DFT (LDA) run on NaSnBr₃ (sodium tin bromide) (space group P1), Cm order with 14% unlike pairs (remark: doubtful: it includes the strain energy of another functional's geometry) finished: ΔE relative to the Cmc21 configuration = -24.69 meV atom⁻¹